Calculated properties

According to r2SCAN, the point defect B_N in cubic BN (F-43m, #216) (in the q = +4 charge state) has an atoms-in-molecules (AIM) charge of one boron atom 0.7 Å from the defect's center of 1.25 e, a mean QTAIM charge q(B) of 3 atoms 1.7 Å from the centre of the defect of 2.10 e, a mean QTAIM charge q(N) of 3 atoms 2.0 Å from the centre of the defect of -2.29 e, a mean QTAIM charge q(B) of 4 atoms 2.5 Å from the centre of the defect of 2.20 e, a mean QTAIM charge q(N) of 2 atoms 2.6 Å from the centre of the defect of -2.19 e and a mean QTAIM charge q(N) of 3 atoms 3.1 Å from the centre of the defect of -2.20 e.